Simulation summary

At the HSE06 level, carbon at an interstitial site in La₂Si₂O₇ glass (mean across sites) (remark: this method missed its lab check; a learned potential made the glass) shows an unrelaxed charge transition level from E_VBM, 0 → -1 in the 0 geometry of 5.19 eV, a 0 → -1 charge transition level below the conduction band bottom, atoms fixed in the relaxed structure of charge state 0 of 0.62 eV, an unrelaxed charge transition level from E_VBM, -1 → 0 in the -1 geometry of 1.84 eV, a -1 → 0 charge transition level below the conduction band bottom, atoms fixed in the relaxed structure of charge state -1 of 3.99 eV, an unrelaxed charge transition level from E_VBM, -1 → -2 in the -1 geometry of 5.52 eV and a -1 → -2 charge transition level below the conduction band bottom, atoms fixed in the relaxed structure of charge state -1 of 0.32 eV.

At the HSE06 level, carbon substituting for oxygen in Si₂N₂O glass (mean across sites) (remark: this method missed its lab check in oxides; a learned potential made the glass; often inside a band) shows an unrelaxed charge transition level from E_VBM, +1 → +2 in the +1 geometry of -0.34 eV and a +1 → +2 charge transition level below the conduction band bottom, atoms fixed in the relaxed structure of charge state +1 of 5.13 eV.